Simulation summary

Task: estimate the r²SCAN result for GaAs (space group F-43m) doped with 3.4×10²⁰ cm⁻³ Tl occupying 1.56% of the Ga sublattice (neutral dopants in a periodic supercell, undoped r2SCAN lattice parameters, without SOC) (remark: not checked against measurements).
Answer: zone-folding-corrected conduction-band group velocity relative to the undoped band's, at the Fermi level that one electron per dopant would give 1, fraction of spectral weight remaining in the unfolded conduction band at the one-electron-per-dopant filling level 99 %, Tl-projected weight of the conduction band at the E<sub>F</sub> expected for one electron per dopant 1.5 % and fraction of the conduction band on the replaced host atom prior to doping, at the filling level for one electron per dopant 0.9 %

Q: What does r²SCAN give for bulk GaAs (F-43m) in which Sn substitutes for 6.25% of the As (N_Sn = 1.4×10²¹ cm⁻³) (neutral dopants in a periodic supercell, undoped r2SCAN lattice parameters, without SOC) (remark: not checked against measurements; the mass is rough, as the band is strongly mixed)?
A: The ratio of doped to pristine band group velocity at the Fermi level, with supercell folding corrected for is 1.02.

Task: estimate the LAK on r2SCAN geometries result for GaSb (space group F-43m) doped with 5.5×10²⁰ cm⁻³ Be occupying 3.12% of the Ga sublattice (periodically repeated neutral impurity, at the pure host's r2SCAN+rVV10 lattice constants, SOC not included) (remark: not checked against measurements).
Answer: ratio of doped to pristine band group velocity at the Fermi level, with supercell folding corrected for 0.99, Bloch character of the unfolded band at the Fermi energy 99 %, proportion of the band's wavefunction weight on Be sites at E = E<sub>F</sub> 0.6 % and wavefunction weight of the undoped band on the replaced atom at k<sub>F</sub> 0.8 %

Task: estimate the r²SCAN result for InSb (space group F-43m) doped with 4.5×10²⁰ cm⁻³ Sn occupying 3.12% of the Sb sublattice (periodically repeated neutral impurity, at the pure host's r2SCAN+rVV10 lattice constants, SOC not included) (remark: not checked against measurements).
Answer: ratio of doped to pristine band group velocity at the Fermi level, with supercell folding corrected for 1.01, Bloch character of the unfolded band at the Fermi energy 90 %, proportion of the band's wavefunction weight on Sn sites at E = E<sub>F</sub> 5.5 % and wavefunction weight of the undoped band on the replaced atom at k<sub>F</sub> 2.5 %

Q: What does LAK on r2SCAN geometries give for MgZnO2 (Pmc21) with Nb on 3.12% of the Mg sites (6.6×10²⁰ cm⁻³) (ordered alloy, periodic array of neutral dopants, at the undoped r2SCAN lattice, no spin-orbit coupling) (remark: not checked against measurements)?
A: The ratio of doped to pristine band group velocity at the Fermi level, with supercell folding corrected for is 0.99, the Bloch character of the unfolded band at the Fermi energy is 98 %, the proportion of the band's wavefunction weight on Nb sites at E = E<sub>F</sub> is 1.1 % and the wavefunction weight of the undoped band on the replaced atom at k<sub>F</sub> is 0.3 %.

Q: What does HSE06 on r2SCAN geometries give for phosphorus-doped R3m InGaZnO<sub>4</sub> with a dopant concentration of 1.4×10²¹ cm⁻³ (11.1% of the zinc sites) (Ga and Zn on separate crystal planes, periodically arranged neutral dopants, cell fixed to the undoped r2SCAN one, site point group m, spin-orbit interaction omitted) (remark: not checked against measurements; the host is distorted throughout the cell; another form is close in energy, and other methods may prefer it)?
A: The ratio of doped to pristine band group velocity at the Fermi level, with supercell folding corrected for is 0.94, the Bloch character of the unfolded band at the Fermi energy is 88 %, the proportion of the band's wavefunction weight on P sites at E = E<sub>F</sub> is 1.5 % and the wavefunction weight of the undoped band on the replaced atom at k<sub>F</sub> is 0.9 %.

Task: estimate the LAK on r2SCAN geometries result for InP (F-43m) with Ga on 3.12% of the In sites (6.1×10²⁰ cm⁻³) (periodic array of neutral dopants, at the undoped r2SCAN+rVV10 lattice, no spin-orbit coupling) (remark: not checked against measurements).
Answer: zone-folding-corrected conduction-band group velocity relative to the undoped band's, at the Fermi level that one electron per dopant would give 1, fraction of spectral weight remaining in the unfolded conduction band at the one-electron-per-dopant filling level 98 %, Ga-projected weight of the conduction band at the E<sub>F</sub> expected for one electron per dopant 2.2 % and fraction of the conduction band on the replaced host atom prior to doping, at the filling level for one electron per dopant 1.9 %

Task: estimate the r²SCAN result for iodine-doped cubic-phase ZnS (F-43m) (I on 3.12% of S sites, 8.0×10²⁰ I atoms per cm³) (neutral dopants in a periodic supercell, undoped r2SCAN lattice parameters, without SOC) (remark: not checked against measurements).
Answer: ratio of doped to pristine band group velocity at the Fermi level, with supercell folding corrected for 1, Bloch character of the unfolded band at the Fermi energy 84 %, proportion of the band's wavefunction weight on I sites at E = E<sub>F</sub> 0.5 % and wavefunction weight of the undoped band on the replaced atom at k<sub>F</sub> 1.7 %